* Mo-Ni-Ga compound MoNi14Ga (P4/mmm), Co-for-Ni substitution (Co(Ni)) (site 1 of 5), 1 in 28: r2SCAN N(E) within ~0.4 eV of EF 0.948 states/eV per atom, spin polarisation near the Fermi level -54.77 %, total spin moment ms of the cell 13.67 μB, largest local spin magnetic moment μ_spin 2.175 μB